nickel zirconium germanide Ni$_2$ZrGe$_2$ (space group I4/mmm), (100) surface, film thickness 3.8 Å
functional: PBEsol+DMFT
largest lasting moment of a d shell in the paramagnet: 0.056 μB
largest instantaneous moment of a d shell: 0.988 μB
mass enhancement of the quasiparticles: 1.148

Zr$_3$Mn$_3$Ge$_2$Si (space group P$\bar{6}$2m)
functional: PBEsol+DMFT
largest lasting moment of a d shell in the paramagnet: 1.838 μB
largest instantaneous moment of a d shell: 2.618 μB
mass enhancement of the quasiparticles: 3.329

lanthanum cobalt silicide LaCoSi$_3$ (space group I4mm)
functional: PBEsol+DMFT
largest lasting moment of a d shell in the paramagnet: 0.060 μB
largest instantaneous moment of a d shell: 1.341 μB

Ti-Co-Cu-Al compound Ti$_2$CoCu$_3$Al$_2$ (space group Pm)
functional: PBEsol+DMFT
largest lasting moment of a d shell in the paramagnet: 0.342 μB
largest instantaneous moment of a d shell: 1.681 μB

Hf-Ti-Au compound HfTiAu$_2$ (space group C2/m)
functional: PBEsol+DMFT
largest lasting moment of a d shell in the paramagnet: 0.921 μB
largest instantaneous moment of a d shell: 1.825 μB
mass enhancement of the quasiparticles: 1.821

Y-Ni-Zn compound YNiZn$_3$ (space group P2$_1$/m), (010) surface, film thickness 8.0 Å
functional: PBEsol+DMFT
largest lasting moment of a d shell in the paramagnet: 0.044 μB
largest instantaneous moment of a d shell: 0.914 μB
mass enhancement of the quasiparticles: 1.073

Cr-Pt-Rh compound Cr$_4$PtRh$_{11}$ (space group I4/mmm)
functional: PBEsol+DMFT
largest lasting moment of a d shell in the paramagnet: 2.023 μB
largest instantaneous moment of a d shell: 2.834 μB

zirconium niobium titanium germanide Zr$_3$NbTi$_2$Ge$_4$ (space group Amm2)
functional: PBEsol+DMFT
largest lasting moment of a d shell in the paramagnet: 0.295 μB
largest instantaneous moment of a d shell: 1.746 μB
mass enhancement of the quasiparticles: 1.153